W (110), bare, reaction HfCl4 → HfCl3* + Cl* at a full inhibitor layer of thiophene (bound by thiophene → C4H4S*; 2.7 per nm²), less one molecule per cell,, slab cell with a surface area of 1.48 nm²; optB88-vdW//r²SCAN+rVV10 (remark: not checked against measurements); adsorbed-product state energy with respect to the isolated reactants -1.86 eV
amorphous SiO2 with 4.1 OH per nm², band of the antisymmetric C-H stretch of CH3 bonded to C (4 modes per cell) at the reacting site after the step O-H* + O-Hf(NEtMe)3* → (O)2Hf(NEtMe)2* + HNEtMe (earlier: Hf(NEtMe)4 binds at O-H and loses NEtMe as HNEtMe), 1.5 nm² cell; r²SCAN+rVV10 (remark: not checked against measurements; one small patch, and a learned potential made the glass; the product may have lower forms); out-of-plane IR intensity per cell 33 km/mol
HCl + Al(OH)2(OAlF2(H2O))(H2O) → AlF2Cl(H2O) + Al(OH)3(H2O) in aqueous solution, solutes in molecular (undissociated) form, 1 M in pure water, implicit solvation only; DLPNO-CCSD(T)/CBS//B3LYP-D4 plus ωB97M-V/SMD solvation (remark: checked against only a few measurements); reaction Gibbs energy Δ_rG at 25 °C 3.9 kJ mol⁻¹
dissociative (e,2e) reaction of gas-phase PHCl2 leading to neutral PCl2 and the H⁺ ion; CCSD(T)//ωB97X-D3(BJ) (remark: not checked against measurements); 0 K thermochemical limit for the reaction 16.67 eV